compound  symmetry  method  hole effective mass (harmonic mean over directions) [m_0]  shear modulus (VRH average) [GPa]  Hill-averaged Young's modulus [GPa]  elastic stiffness constant C11 [GPa]  elastic stiffness constant C12 [GPa]
GeZrO3  R3m  r2SCAN  1.552  43.22  115.5  243.7  142.4